Calculated properties

| Crystal | System | Functional | Remark | Result |
|---|---|---|---|---|
| non-crystalline SiO₂ bearing 4.1 surface OH groups per nm² | reaction O-H* + SiH2I2 → O-SiHI2* + H2 (first ligand exchange), calculated in a cell of 1.45 square nanometers | HSE06-D3(BJ)//r²SCAN+rVV10 with a ωB97M-V cluster correction | r2SCAN+rVV10 missed its lab check on barriers; a lower path may exist; one patch of a glass that a learned potential made | intrinsic activation energy (adsorbed state to transition state) 1.66 eV; transition-state energy relative to the separated reactants 0.72 eV; ΔE‡_rev (adsorbed products → TS) 2.11 eV; overall energy barrier including desorption (largest rise from any state to a subsequent one) 1.66 eV |
| otherwise H-covered Si(001)-2×1 | reaction Ge2H6(g) → GeH3* + GeH3* (dissociative adsorption) at neighbouring atoms of two dimers in one row (bare Si and bare Si), 2.36 nm² cell | HSE06-D3(BJ)//r²SCAN+rVV10 | r2SCAN+rVV10 missed its lab check on barriers; a lower path may exist | ΔE‡ (from the adsorbed state) 0.55 eV; transition-state energy relative to the separated reactants -0.11 eV; activation energy of the reverse reaction 2.87 eV; overall activation energy, largest rise from any state to a later one 0.55 eV |